crystal; case; functional; remark; result
low-density a-InGaZnO4 (ρ = 5.24 g/cm³); "In atom (neighbours O at 2.06, 2.06, 2.08 and 2.12 Å; nearest metal Zn at 3.17 Å; 3.74 Å from the defect) at an O vacancy (charge +1; the missing O was bonded to 1 In, 1 Ga and 1 Zn; nearest metals Ga at 1.5 Å, Zn at 2.0 Å, In at 2.4 Å, Zn at 3.0 Å and In at 3.6 Å)"; LAK on r²SCAN geometries; "not checked against measurements; a learned potential made the glass; the isotropic part lacks core polarization; this form is never the stable one in HSE06"; "isotropic ¹¹⁵In HFCC 76.0 MHz; smallest-magnitude principal value of the ¹¹⁵In hyperfine tensor 73.0 MHz; second-strongest principal hyperfine coupling to the indium-115 nucleus 73.0 MHz; ¹¹⁵In hyperfine coupling tensor principal component (largest in magnitude) 82.0 MHz"
a-SiO2 surface at a coverage of 4.1 F nm⁻²; etch step (*O)2SiF2 + CH3F(g) → (*O)SiF3 + *OCH3 (CH3F breaking the Si-O back bond), at the Si atom initially bonded to two F (1.56, 1.58 Å) and two O (1.60, 1.61 Å), 1.61 Å bond cleaved, 1.45 nm² surface cell; HSE06-D3(BJ)//r²SCAN+rVV10; "one edge is a state of the slab's back; one patch of a glass that a learned potential made; one site of one small amorphous model; the surface is metastable, as it has a lower form"; "computed E_g of the thin slab before reaction, surface states included 7.63 eV; vacuum-referenced highest occupied eigenvalue of the slab prior to the step -9.82 eV; energy of the lowest unoccupied state of the initial slab, referenced to vacuum -2.19 eV; computed E_g of the thin slab at the TS, surface states included 4.92 eV; computed thin-slab energy gap with the products still on the surface, taking surface states into account 6.98 eV"